First-principles data

Formula  Case  Theory  Result
bare zinc-blende ZnS(110)  recoil ejection of S from the surface, T = 0 K, cell area A = 1.22 nm², E_recoil = 7.819 eV, outward and ⊥ surface, S bound to 3 substrate Zn atoms, height −0.01 Å relative to the topmost atom, single trajectory  r²SCAN molecular dynamics  mag. moment on the S (atomic spheres, 7.97 fs) 0.00 μB; mag. moment on the S (atomic spheres, 16.72 fs) 0.00 μB; mag. moment on the S (atomic spheres, 25.25 fs) 0.00 μB; mag. moment on the S (atomic spheres, 38.03 fs) 0.31 μB; mag. moment on the S (atomic spheres, 54.18 fs) 0.86 μB; mag. moment on the S (atomic spheres, 77.17 fs) 0.97 μB
monolayer of MoS2  recoil ejection of S from the surface, kick along the outward normal to the S atom, which has 3 S-Mo bonds to the surface and is outermost, 1.40 nm² cell at 0 K, one trajectory after a recoil of 6.535 eV  r²SCAN molecular dynamics  mag. moment on the S (atomic spheres, 8.77 fs) 0.00 μB; mag. moment on the S (atomic spheres, 19.62 fs) 0.00 μB; mag. moment on the S (atomic spheres, 35.22 fs) 0.00 μB; mag. moment on the S (atomic spheres, 55.25 fs) 0.99 μB; mag. moment on the S (atomic spheres, 84.97 fs) 1.08 μB